Computed values

| formula | symmetry | method | result |
|---|---|---|---|
| Na2TlTaSe4 | I-42m | r2SCAN+D3(BJ)-ATM | lowest ω$_{opt}$(Γ) (< 0 if imaginary) 35.99 cm^-1; relative permittivity ε$_{r}$ (electronic contribution, averaged over directions) 6.144; long-wavelength refractive index n$_{∞}$ averaged over polarisation directions 2.479; signed birefringence (n$_{ε}$ − n$_{ω}$) 0.137 |
| WNbSiC$_{3}$ | P3m1, No. 156 | PBEsol | lowest ω$_{opt}$(Γ) (< 0 if imaginary) 81.52 cm^-1 |
| AlYLaZn | F$\bar{4}$3m, No. 216 | PBEsol | lowest ω$_{opt}$(Γ) (< 0 if imaginary) 106.4 cm^-1 |
| Pb3Mg2S3Se2 | R3m | r²SCAN | lowest ω$_{opt}$(Γ) (< 0 if imaginary) 34.02 cm^-1; isotropic average of the lattice thermal conductivity tensor at 300 K 1.081 W/(m·K); κ$_{ph}$(300 K) perpendicular to the c axis 1.087 W/(m·K); lattice thermal conductivity κ$_{L}$ along c at 300 K 1.068 W/(m·K); lattice thermal conductivity (κ$_{xx}$ + κ$_{yy}$ + κ$_{zz}$)/3 at 300 K with one isotope per element 1.083 W/(m·K) |